Calculated properties

PBEsol (partly with r2SCAN force constants) + T-matrix and Boltzmann transport gives substitutional tungsten (W_C) in cubic diamond (C) (uncharged, 2 unpaired e⁻) (remark: the same calculation in r2SCAN missed its lab check; leaves out scattering by the defect's spin or reorientation; from a small supercell, whose images affect the defect strongly) a threshold defect concentration (lowering the lattice thermal conductivity at 300 K by 10%) of 1.2e+18 cm⁻³ and a threshold defect concentration (lowering the lattice thermal conductivity at 300 K by 50%) of 1.6e+19 cm⁻³.
r2SCAN + T-matrix and Boltzmann transport predicts that a bismuth substitutional on indium (Bi_In) in zinc-blende InP [F4̄3m, #216] (zero net charge) (remark: this method missed its lab check) has a threshold defect concentration (lowering the lattice thermal conductivity at 300 K by 10%) of 6.1e+17 cm⁻³ and a threshold defect concentration (lowering the lattice thermal conductivity at 300 K by 50%) of 1.8e+19 cm⁻³.
HSE06 (partly with r2SCAN force constants) + T-matrix and Boltzmann transport predicts that an arsenic substitutional on aluminum (As_Al) in corundum (Al₂O₃) (neutral defect, directionally averaged) (remark: the same calculation in r2SCAN missed its lab check) has a threshold defect concentration (lowering the lattice thermal conductivity at 300 K by 10%) of 2.6e+19 cm⁻³ and a threshold defect concentration (lowering the lattice thermal conductivity at 300 K by 50%) of 4.8e+20 cm⁻³.
HSE06 (partly with r2SCAN force constants) + T-matrix and Boltzmann transport gives a platinum substitutional on carbon (Pt_C) in 3C-SiC (zero net charge) (remark: the same calculation in r2SCAN missed its lab check; from a small supercell, whose images affect the defect strongly) a threshold defect concentration (lowering the lattice thermal conductivity at 300 K by 10%) of 1.7e+18 cm⁻³ and a threshold defect concentration (lowering the lattice thermal conductivity at 300 K by 50%) of 2.8e+19 cm⁻³.
HSE06 (partly with r2SCAN force constants) + T-matrix and Boltzmann transport gives a molybdenum substitutional on aluminum (Mo_Al) in cubic AlP (charge state +1, 2 unpaired electrons, free-carrier scattering neglected) (remark: the same calculation in r2SCAN missed its lab check on dopants that give free carriers; the defect's scattering is probably a little low; leaves out scattering by the defect's spin or reorientation) a threshold defect concentration (lowering the lattice thermal conductivity at 300 K by 10%) of 4.3e+18 cm⁻³ and a threshold defect concentration (lowering the lattice thermal conductivity at 300 K by 50%) of 7.6e+19 cm⁻³.
r2SCAN + T-matrix and Boltzmann transport predicts that an oxygen substitutional on phosphorus (O_P) in zinc-blende BP [F4̄3m, #216] (+1 charge state, excluding phonon scattering by free carriers) (remark: this method missed its lab check on dopants that give free carriers) has a threshold defect concentration (lowering the lattice thermal conductivity at 300 K by 10%) of 6e+18 cm⁻³ and a threshold defect concentration (lowering the lattice thermal conductivity at 300 K by 50%) of 7.6e+19 cm⁻³.
PBEsol (partly with r2SCAN force constants) + T-matrix and Boltzmann transport predicts that Y on In's site in bixbyite In2O3 [Ia-3] (C2-symmetric In site, neutral) (remark: the same calculation in r2SCAN missed its lab check) has a threshold defect concentration (lowering the lattice thermal conductivity at 300 K by 10%) of 9.9e+20 cm⁻³.
PBEsol (partly with r2SCAN force constants) + T-matrix and Boltzmann transport predicts that a vacancy on O's site in wurtzite BeO [P63mc] (neutral, averaged over directions) (remark: the same calculation in r2SCAN missed its lab check; a lower structure may have been missed; this charge state may not be the stable one) has a threshold defect concentration (lowering the lattice thermal conductivity at 300 K by 10%) of 1.7e+19 cm⁻³ and a threshold defect concentration (lowering the lattice thermal conductivity at 300 K by 50%) of 2.3e+20 cm⁻³.